compound	symmetry	method	result
Ca2AgAu3Ga4	P-4m2, tetragonal	r2SCAN	G-modulus 23.2 GPa; Young modulus 63.6 GPa; transverse contraction ratio 0.37; crystallographic density Dx 8.68 g/cc; hydrostatic bulk modulus 81.0 GPa; universal elastic anisotropy (AU) 0.27
CoRuF5	C2/c	r2SCAN+U	average Bader volume per Co atom 9.5 Å³; average Bader volume per Ru atom 12.7 Å³; average Bader volume per F atom 13.8 Å³
Sr2Pt4GaAs3	P-4m2, tetragonal	r2SCAN	Drude plasma frequency 4.19 eV; r.m.s. Fermi speed 4.80 ×10⁵ m/s; electrical resistivity times electron MFP 14.6 ×10⁻¹⁶ Ω m²; ωp,min 2.54 eV; largest principal plasma frequency 4.80 eV; figure of merit ρλ along the optimal transport axis 11.3 ×10⁻¹⁶ Ω m²
La2NiZn	P21/m	r2SCAN	Ni–Zn nearest-neighbor distance 2.63 Å; La–Ni nearest-neighbor distance 2.67 Å
C8H4Cl2N2	C2/c, monoclinic	r2SCAN+rVV10 shifted to the HSE06 gap	direct optical absorption onset E_onset at 1 μm⁻¹ 3.52 eV; calculated energy difference ΔE (absorption onset minus band gap) 0.12 eV; direct optical absorption onset E_onset at 10 μm⁻¹ 3.72 eV; α_direct at λ = 589 nm 0.00 per μm; maximum theoretical PV efficiency for a 0.5-micrometer-thick absorber (direct absorption only) 1.1 %
ScCu12	I4/mmm, tetragonal	r2SCAN	reflectivity (450 nm) 60 %; reflectivity (550 nm) 59 %; reflectivity (633 nm) 63 %; reflectivity (650 nm) 65 %
Cs2Mg3H8	C2/m, monoclinic	r2SCAN	n(Cs 5p) per atom summed over filled states 6.0; normalized first moment of the occupied Cs 5p projected density of states about the VBM -7.89 eV; n(H 1s) per atom summed over filled states 1.7; normalized first moment of the occupied H 1s projected density of states about the VBM -1.50 eV
Ag5NiCl12	C2/m, monoclinic	r2SCAN+U+rVV10	opposite-spin valence band edge below the VBM 0.07 eV; CBM offset between the two spin channels 0.08 eV